First-principles data

Compound & Symmetry & System & Method & Remark & Result \\
\hline
TaNiTe2 & Pmna & - & r²SCAN+rVV10 & - & smallest nickel–nickel separation d$_{min}$ 2.48 Å; minimum Ni–Te interatomic distance 2.55 Å; minimum Ni–Ta interatomic distance 2.64 Å \\
ThRh2 & P63/mmc & - & r2SCAN & - & temperature coefficient of resistivity at room temperature 0.34 % per K; 77 K resistivity 11 micro-ohm cm; 300 K resistivity of a 8 nm line along the most conductive of the three axes 80 micro-ohm cm; current-weighted MFP at room temperature 11 nm; Drude relaxation time at room temperature 16 fs; Wiedemann–Franz estimate of κ$_e$ at room temperature 15 W m⁻¹ K⁻¹ \\
ScAl2F9 & P-3m1 & - & r2SCAN & - & Fröhlich coupling constant α for holes 9.13; average energy of the polar longitudinal-optic modes 72 meV \\
CaCuSb & P63/mmc & - & HSE06 + spin-orbit coupling & - & a-axis electrical conductivity per relaxation time σ/τ of the undoped material at room temperature 0.43 ×10¹⁸ per Ω m s; a-axis electrical conductivity per relaxation time σ/τ of the undoped material at 600 K 2.9 ×10¹⁸ per Ω m s; a-axis electrical conductivity per relaxation time σ/τ of the undoped material at 900 K 6.6 ×10¹⁸ per Ω m s; σ$_{cc}$/τ at zero doping and T = 300 K 0.11 ×10¹⁸ per Ω m s; σ$_{cc}$/τ at zero doping and T = 600 K 0.85 ×10¹⁸ per Ω m s; σ$_{cc}$/τ at zero doping and T = 900 K 2.2 ×10¹⁸ per Ω m s \\
BaAlGeF & P4/nmm, #129 & - & r²SCAN + spin-orbit coupling & The undoped crystal's own electrons and holes change the coefficient by 10 μV/K or more up to 10²⁰ per cm³ at 300 K, up to 10²¹ at 600 K and up to 10²¹ at 900 K, and the second set's often at heavier doping and lower temperature too. Those values hang on the overlap, and on giving electrons and holes the same relaxation time. r2SCAN can close a real gap. HSE06 gives these bands no gap & intrinsic carrier concentration n$_i$ at room temperature 1.2e+20 cm⁻³; intrinsic carrier concentration n$_i$ at T = 600 K 1.9e+20 cm⁻³; intrinsic carrier concentration n$_i$ at T = 900 K 2.5e+20 cm⁻³ \\
Ni$_2$ScTaO$_6$ & R3, #146 & - & r²SCAN+U & without LO-TO splitting & top zone-centre optical mode 778 cm^-1 \\
LaRu$_3$B$_2$ & P6/mmm, #191 & - & r2SCAN & - & percent change in lattice parameter a per 1% change in volume 0.32; Δc/c (%) per 1% ΔV/V 0.36 \\
SrCuSbOSe2 & P21/m & - & HSE06 + spin-orbit coupling & - & undoped Seebeck coefficient at 900 K -621 μV K⁻¹ \\
SrS3 & P-421m & at 300 K & r2SCAN & - & frequency below which phonons contribute 50% of κ$_L$ in 100 nm grains 58 cm^-1; frequency below which phonons contribute 90% of κ$_L$ in 100 nm grains 116 cm^-1 \\
PbVO$_3$Cl & Pnma, #62 & conduction-band electrons & r²SCAN + spin-orbit coupling & - & Seebeck coefficient at 600 K and a carrier concentration of 1e+18 cm⁻³ -739 μV K⁻¹; Seebeck coefficient at 600 K and a carrier concentration of 1e+19 cm⁻³ -541 μV K⁻¹; Seebeck coefficient at 600 K and a carrier concentration of 1e+20 cm⁻³ -342 μV K⁻¹; Seebeck coefficient at 600 K and a carrier concentration of 1e+21 cm⁻³ -142 μV K⁻¹ \\
Ba$_5$Bi$_2$O$_{10}$ & Cc, #9 & temperature: 300 K & r2SCAN & - & 3rd-order/2nd-order force ratio in percent for thermal displacements with classical statistics 18; percentage contribution of four-phonon processes to the scattering of heat-carrying phonons 19; percentage contribution of tunneling to thermal conductivity 53 \\
SrCaYBiO$_6$ & P$\bar{1}$, #2 & - & r2SCAN & - & RMS atomic displacement (Sr, a axis, 298 K) 0.083 Å; rms displacement u$_{rms}$ of Sr along [010] at T = 298 K 0.081 Å; rms thermal displacement of Sr atoms parallel to c at 298 K 0.082 Å; RMS atomic displacement (Ca, a axis, 298 K) 0.095 Å; rms displacement u$_{rms}$ of Ca along [010] at T = 298 K 0.089 Å; rms thermal displacement of Ca atoms parallel to c at 298 K 0.123 Å \\
Cd2ZnO3 & Imm2 & - & r2SCAN & - & volume per atom 14.6 Å³ per atom \\
Mg$_3$SeS$_2$ & Immm, #71 & hole transport & HSE06 + spin-orbit coupling & - & maximum power factor divided by relaxation time at room temperature 14 ×10¹⁰ W/(m K² s); maximum power factor divided by relaxation time at 600 K 29 ×10¹⁰ W/(m K² s); maximum power factor divided by relaxation time at 900 K 52 ×10¹⁰ W/(m K² s) \\
BaSm$_2$ZnO$_5$ & Pnma, #62 & - & r2SCAN & - & average on-site force constant of Ba 82 N/m; average on-site force constant of Sm 246 N/m; average on-site force constant of Zn 166 N/m; average on-site force constant of O 138 N/m \\
Y(SeO$_4$)F & C2/m, #12 & hole transport & HSE06 + spin-orbit coupling & The holes are so heavy that they may hop rather than move in bands, which the calculation assumes & maximum power factor divided by relaxation time at room temperature 11 ×10¹⁰ W/(m K² s); maximum power factor divided by relaxation time at 600 K 11 ×10¹⁰ W/(m K² s); maximum power factor divided by relaxation time at 900 K 12 ×10¹⁰ W/(m K² s) \\